First-principles data

Calculations on ZnCN2 (space group I-42d) with r2SCAN yield a magnetization M of 0.00 μB/atom.
With r2SCAN, we obtain for LaAuSn (space group P6_3mc) a magnetization M of 0.00 μB/atom.
With r2SCAN, we obtain for SrGaSbO5 (space group P-1) a magnetization M of 0.00 μB/atom.
Calculations on LaCO (space group C2/m) with r²SCANh yield a magnetization M of 0.00 μB/atom.
With r²SCAN+D4, we obtain for Ta2W2O11 (space group R-3m) a magnetization M of 0.00 μB/atom.
With r²SCAN+rVV10, we obtain for Y5Se4S (space group R-3m) a magnetization M of 0.00 μB/atom.
Calculations on PbBi6O12 (space group R-3) with r2SCAN (remark: the magnetic order is undecided) yield a magnetization M of 0.10 μB/atom.
With optB86b-vdW, we obtain for Cs2Zr(BO3)2 (space group R-3m) a magnetization M of 0.00 μB/atom.